P-type conduction in Ba2ScInS5 [Cmc2_1] was studied in HSE06 + spin-orbit coupling, where its largest ratio of power factor to scattering time at room temperature equals 6.4 ×10¹⁰ W/(m K² s), its largest ratio of power factor to scattering time at 600 K equals 16 ×10¹⁰ W/(m K² s) and its largest ratio of power factor to scattering time at 900 K equals 25 ×10¹⁰ W/(m K² s).
SrSF [Cmce] was studied in r2SCAN, where its mean on-site force constant Φ_ii of Sr equals 103 N/m, its mean on-site force constant Φ_ii of S equals 124 N/m and its mean on-site force constant Φ_ii of F equals 65 N/m.
Within r2SCAN, LaMoO4Br [Pc] (remark: signs depend on the cell's orientation) is found to have an ionic contribution to the Pockels coefficient r42 of 2.21 pm/V, an ionic contribution to the Pockels coefficient r33 of 1.68 pm/V, an ionic contribution to the Pockels coefficient r23 of 0.49 pm/V, an ionic contribution to the Pockels coefficient r13 of -0.57 pm/V, an ionic contribution to the Pockels coefficient r62 of -0.05 pm/V and an ionic contribution to the Pockels coefficient r21 of -0.04 pm/V.
Na2CoS2 [Ibam] was studied in r2SCAN, where its r.m.s. amplitude of vibration of sulfur parallel to the a axis at 298 K equals 0.130 Å, its r.m.s. amplitude of vibration of sulfur parallel to the b axis at 298 K equals 0.123 Å and its u_rms,∥c(S, 298 K) equals 0.113 Å.
CaSnTeO6 [P312] was studied in r2SCAN, where its E_f equals -1.95 eV atom⁻¹.
Within r2SCAN, RbBiO2 [C2/c] (at T = 300 K) is found to have a phonon thermal conductivity (κ_ph) of 2.0 W/mK, an isotopically pure lattice thermal conductivity of 2.0 W/mK, a lattice thermal conductivity at a grain size of 100 nm of 1.4 W/mK, a lattice thermal diffusivity α_L of 1.2 mm²/s, a C_V of 1.70 MJ/(m³ K) and an anharmonic linewidth/frequency (heat-capacity-weighted, %) of 4.6.
Within r2SCAN + spin-orbit coupling, holes in BaNb2V2O11 [R-3m] is found to have a Seebeck coefficient S at room temperature and doping concentration 1e+18 cm⁻³ of 613 μV K⁻¹, a Seebeck coefficient S at room temperature and doping concentration 1e+19 cm⁻³ of 415 μV K⁻¹, a Seebeck coefficient S at room temperature and doping concentration 1e+20 cm⁻³ of 221 μV K⁻¹ and a Seebeck coefficient S at room temperature and doping concentration 1e+21 cm⁻³ of 108 μV K⁻¹.
Within r2SCAN+rVV10, PtSn3S8 [R-3m] (at T = 600 K) is found to have a lattice thermal conductivity κ_L of an individual 100 nm crystallite along the a axis of 6.1 W/mK, a κ_L ∥ b (within one 100 nm grain) of 6.1 W/mK and a κ_L along c in a single 100 nm grain of 0.62 W/mK.
RbAg3Cd(CN)6 [P312] was studied in r2SCAN, where its position of the strongest Raman peak equals 2225 cm⁻¹, its strongest Raman peak area as % of total spectral area equals 47, its differential Raman cross section per unit volume of the strongest line equals 210 ×10⁻⁹ per cm per sr, its differential Raman cross section per unit volume summed over all lines equals 440 ×10⁻⁹ per cm per sr and its isotropic average of the electronic dielectric tensor equals 2.80.
P-type conduction in Ca6Sn2NF [Fm-3m] was studied in HSE06 + spin-orbit coupling, where its maximum power factor divided by relaxation time at room temperature with a Seebeck coefficient magnitude of at least 100 μV/K equals 4.3 ×10¹⁰ W/(m K² s), its maximum power factor divided by relaxation time at 600 K with a Seebeck coefficient magnitude of at least 100 μV/K equals 14 ×10¹⁰ W/(m K² s) and its maximum power factor divided by relaxation time at 900 K with a Seebeck coefficient magnitude of at least 100 μV/K equals 36 ×10¹⁰ W/(m K² s).
Aurivillius-phase SrBi2Ta2O9 [Cmc21] (at 300 K) was studied in r2SCAN, where its median speed of the phonons responsible for heat conduction along the hardest heat-flow direction equals 1.9 km/s and its median relaxation time of heat-carrying phonons along the lowest-κ direction equals 7.0 ps.
Electrons in MgSnN2 [I-42d] was studied in HSE06 + spin-orbit coupling, where its largest ratio of power factor to scattering time at room temperature equals 1.8 ×10¹⁰ W/(m K² s), its largest ratio of power factor to scattering time at 600 K equals 4.8 ×10¹⁰ W/(m K² s) and its largest ratio of power factor to scattering time at 900 K equals 8.7 ×10¹⁰ W/(m K² s).